Calculated properties

When Ti-site Pt in antiferrodistortive O3SrTi (spin-polarized, total moment 0 μB at charge state 0 and 1 μB at charge state -1) is calculated with DFT-HSE06 (remark: depends on the cell's size; may include a distortion of the host itself; such values missed their lab check), the reorganization energy in charge state 0, from the optimized geometry of charge state -1 is 1.43 eV, the SHR in charge state 0, from the geometry of charge state -1 is 36, the effective vibrational energy ħΩ of the charge 0 state along the 0/-1 configuration coordinate is 34 meV, the effective vibrational energy ħΩ of the charge -1 state along the 0/-1 configuration coordinate is 32 meV and the luminescence band width at 0 K for capture of a hole by the defect with charge -1 is 0.59 eV. We ran DFT-r2SCAN on GaAlAs2 (P-4m2) doped with cadmium to 3.4×10²⁰ cm⁻³ (3.12% of the aluminum sites) (ordered alloy phase, periodic dopants in the neutral charge state, lattice vectors of the r2SCAN-relaxed undoped host) (remark: not checked against measurements) and found that its mean linear eigenstrain of the cell is 0.106 %, its c-axis lattice strain upon cell relaxation is 0.132 %, its in-plane lattice strain (⊥ c) on relaxing the cell is 0.093 %, its linear lattice strain per unit dopant concentration is 3.10 Å3 and its theoretical strain-only band gap change ΔEg on doping is -0.011 eV.